First-principles data

fluorinated rutile SnO₂(110) (9.3 F/nm²), reaction Sn* + 4 F* + 3 CH3OH(g) → Sn vacancy + SnF(OCH3)3(g) + 3 HF(g) at a top Sn atom (originally bonded to 5 O and 1 F), 1.29 nm² cell by r2SCAN+rVV10 (remark: this method missed its lab check on which materials etch; sensitive to the slab's thickness; the last uptake includes an O atom's return to its site) -> overall reaction energy per atom removed 6.80 eV